| Crystal | Symmetry | System | Method | Result |
|---|---|---|---|---|
| orthorhombic TiCoCu2 | Pmmn | - | r2SCAN | compression modulus 167 GPa |
| monoclinic Mg6Pt5Zn | P2/m | - | r2SCAN | E_f -0.8 eV/atom |
| monoclinic BeB2O4 | Cc | - | r2SCAN | calculated density 3.17 g/cm³; energy above the convex hull of competing phases 28 meV per atom; cohesive energy (E_coh) 6.61 eV/atom |
| orthorhombic BaAcSiO3N | Pnma | - | r2SCAN | E_f -2.9 eV/atom |
| rhombohedral SrCu9Al4 | R3c | (21-31)-oriented surface | r2SCAN | specific surface energy 1.5 J/m^2 |
| hexagonal Hf4B2Te | P63/mmc | - | r2SCAN | cell volume per atom 18 Å^3/atom |
| orthorhombic CaMgTe2 | Pnma | - | r2SCAN+rVV10 | computed bandgap 2.1 eV |
| Na3AlTe3 | Pnma | - | HSE06 | computed Eg (direct) 1.89 eV; computed Eg (with SOC) 1.86 eV |